Na3OsO4(OH)2 (space group No. 11), 189Os Mössbauer spectrum | r²SCAN | quadrupole coupling (Os) -9.27 mm/s | field gradient Vzz (Os) -13.0 ×10²¹ V/m² | field gradient's asymmetry (Os) 0.63
OsSbTe (space group P21/c), 189Os Mössbauer spectrum | r²SCAN | quadrupole coupling (Os) -9.64 mm/s | field gradient Vzz (Os) -13.5 ×10²¹ V/m² | field gradient's asymmetry (Os) 0.47
Mo3OsBe8 (space group P3m1), 189Os Mössbauer spectrum | r²SCAN | quadrupole coupling (Os) -2.62 mm/s | field gradient Vzz (Os) -3.68 ×10²¹ V/m² | field gradient's asymmetry (Os) 0.00
BaCrOsO6 (space group No. 149), 189Os Mössbauer spectrum | r²SCAN | quadrupole coupling (Os) -16.19 mm/s | field gradient Vzz (Os) -22.7 ×10²¹ V/m² | field gradient's asymmetry (Os) 0.00
C7H5ClO2Os (space group P21/c), 189Os Mössbauer spectrum | r2SCAN+rVV10 | quadrupole coupling (Os) 17.37 mm/s | field gradient Vzz (Os) 24.4 ×10²¹ V/m² | field gradient's asymmetry (Os) 0.94
Ra3OsO6 (space group No. 87), 189Os Mössbauer spectrum | r²SCAN | quadrupole coupling (Os) -11.86 mm/s | field gradient Vzz (Os) -16.7 ×10²¹ V/m² | field gradient's asymmetry (Os) 0.00
Hf2OsH2 (space group I4/mmm), 189Os Mössbauer spectrum | r²SCAN | quadrupole coupling (Os) -7.37 mm/s | field gradient Vzz (Os) -10.3 ×10²¹ V/m² | field gradient's asymmetry (Os) 0.00
CaOs2O6 (space group No. 162), 189Os Mössbauer spectrum | r²SCAN | quadrupole coupling (Os) 8.73 mm/s | field gradient Vzz (Os) 12.3 ×10²¹ V/m² | field gradient's asymmetry (Os) 0.00
Gd3Os2O10 (space group No. 2), 189Os Mössbauer spectrum | r²SCAN | quadrupole coupling (Os) -12.44 mm/s | field gradient Vzz (Os) -17.5 ×10²¹ V/m² | field gradient's asymmetry (Os) 0.64
YbOsB2 (space group No. 62), 189Os Mössbauer spectrum | r²SCAN | quadrupole coupling (Os) 14.85 mm/s | field gradient Vzz (Os) 20.9 ×10²¹ V/m² | field gradient's asymmetry (Os) 0.59
Yb2RhOsO6 (space group No. 12), 189Os Mössbauer spectrum | r²SCAN | quadrupole coupling (Os) 10.11 mm/s | field gradient Vzz (Os) 14.2 ×10²¹ V/m² | field gradient's asymmetry (Os) 0.62
C2H12Cl4N4O2OsS2 (space group No. 81), 189Os Mössbauer spectrum | r2SCAN+rVV10 | quadrupole coupling (Os) 22.58 mm/s | field gradient Vzz (Os) 31.7 ×10²¹ V/m² | field gradient's asymmetry (Os) 0.53
C18H42O2OsP2 (space group P-1), 189Os Mössbauer spectrum | r2SCAN+rVV10 | quadrupole coupling (Os) 35.71 mm/s | field gradient Vzz (Os) 50.1 ×10²¹ V/m² | field gradient's asymmetry (Os) 0.80
Eu4Os6O19 (space group No. 197), 189Os Mössbauer spectrum | r²SCAN | quadrupole coupling (Os) 13.98 mm/s | field gradient Vzz (Os) 19.6 ×10²¹ V/m² | field gradient's asymmetry (Os) 0.46
La2ReOs2B5 (space group C2), 189Os Mössbauer spectrum | r²SCAN | quadrupole coupling (Os) -9.02 mm/s | field gradient Vzz (Os) -12.7 ×10²¹ V/m² | field gradient's asymmetry (Os) 0.82
Sc8OsAg2 (space group C2/m), 189Os Mössbauer spectrum | r²SCAN | quadrupole coupling (Os) -13.33 mm/s | field gradient Vzz (Os) -18.7 ×10²¹ V/m² | field gradient's asymmetry (Os) 0.57
RbOsTeO6 (space group No. 149), 189Os Mössbauer spectrum | r²SCAN | quadrupole coupling (Os) 6.21 mm/s | field gradient Vzz (Os) 8.73 ×10²¹ V/m² | field gradient's asymmetry (Os) 0.13
DyOsB2 (space group No. 62), 189Os Mössbauer spectrum | r²SCAN | quadrupole coupling (Os) 11.75 mm/s | field gradient Vzz (Os) 16.5 ×10²¹ V/m² | field gradient's asymmetry (Os) 0.74
Y10Mg3Ru (space group No. 194), 99Ru Mössbauer spectrum | r²SCAN | quadrupole coupling (Ru) 0.79 mm/s | field gradient Vzz (Ru) 10.2 ×10²¹ V/m² | field gradient's asymmetry (Ru) 0.07
Ti6ZnSb (space group No. 200), 121Sb Mössbauer spectrum | r²SCAN | quadrupole coupling (Sb) 0.23 mm/s | field gradient Vzz (Sb) -0.53 ×10²¹ V/m² | field gradient's asymmetry (Sb) 0.80
RbLiOs2O8 (space group No. 12), 189Os Mössbauer spectrum | r²SCAN | quadrupole coupling (Os) -7.00 mm/s | field gradient Vzz (Os) -9.83 ×10²¹ V/m² | field gradient's asymmetry (Os) 0.38
Li4CrOsO6 (space group No. 5), 189Os Mössbauer spectrum | r²SCAN | quadrupole coupling (Os) -1.40 mm/s | field gradient Vzz (Os) -1.96 ×10²¹ V/m² | field gradient's asymmetry (Os) 0.51
Na5OsO6 (space group C2/m), 189Os Mössbauer spectrum | r²SCAN | quadrupole coupling (Os) 9.97 mm/s | field gradient Vzz (Os) 14.0 ×10²¹ V/m² | field gradient's asymmetry (Os) 0.11
La6PdSb2 (space group No. 189), 121Sb Mössbauer spectrum | r2SCAN+rVV10 | quadrupole coupling (Sb) -0.37 mm/s | field gradient Vzz (Sb) 0.85 ×10²¹ V/m² | field gradient's asymmetry (Sb) 0.40
(NO2)OsF6 (space group Cmmm), 189Os Mössbauer spectrum | r2SCAN+rVV10 | quadrupole coupling (Os) -4.02 mm/s | field gradient Vzz (Os) -5.64 ×10²¹ V/m² | field gradient's asymmetry (Os) 0.69
Rb2KOsO4 (space group No. 139), 189Os Mössbauer spectrum | r²SCAN | quadrupole coupling (Os) 45.85 mm/s | field gradient Vzz (Os) 64.4 ×10²¹ V/m² | field gradient's asymmetry (Os) 0.41
La3OsO7 (space group No. 63), 189Os Mössbauer spectrum | r²SCAN | quadrupole coupling (Os) 13.22 mm/s | field gradient Vzz (Os) 18.6 ×10²¹ V/m² | field gradient's asymmetry (Os) 0.12
antimony telluride (Sb2Te3) (space group No. 164), 121Sb Mössbauer spectrum | r2SCAN+rVV10 | quadrupole coupling (Sb) -0.20 mm/s | field gradient Vzz (Sb) 0.45 ×10²¹ V/m² | field gradient's asymmetry (Sb) 0.00
ThOs2Ge2 (space group No. 139), 189Os Mössbauer spectrum | r²SCAN | quadrupole coupling (Os) 3.96 mm/s | field gradient Vzz (Os) 5.55 ×10²¹ V/m² | field gradient's asymmetry (Os) 0.00
PaOsPO (space group P4/nmm), 189Os Mössbauer spectrum | r²SCAN | quadrupole coupling (Os) 1.97 mm/s | field gradient Vzz (Os) 2.77 ×10²¹ V/m² | field gradient's asymmetry (Os) 0.00
KY2OsO6 (space group No. 14), 189Os Mössbauer spectrum | r²SCAN | quadrupole coupling (Os) -14.82 mm/s | field gradient Vzz (Os) -20.8 ×10²¹ V/m² | field gradient's asymmetry (Os) 0.50
BaMg2OsH8 (space group No. 131), 189Os Mössbauer spectrum | r²SCAN | quadrupole coupling (Os) -9.18 mm/s | field gradient Vzz (Os) -12.9 ×10²¹ V/m² | field gradient's asymmetry (Os) 0.00